## WGaAcO₆ in P312, No. 149
r2SCAN results
energy above hull: 64 meV/atom
cohesive energy: 6.22 eV/atom
density: 7.69 g/cm³
formation energy with spin-orbit coupling: -2.723 eV/atom

## Np2Zr2O5Se2 in I4/mmm
r2SCAN results
formation energy: -3.2 eV per atom

## Rb2FeCrSe4 in Fddd
r2SCAN+rVV10 results
electron density of states mass: 2.8 m_e
effective density of conduction states at 300 K: 1.2e+20 per cm³
distance to the next conduction band of its spin: 0.08 eV
hole mass: 4.6 m_e
hole density of states mass: 8.3 m_e
effective density of valence states at 300 K: 6e+20 per cm³

## RbCrCl$_3$ in C2/c
r2SCAN+U+rVV10 results
bulk modulus: 20 GPa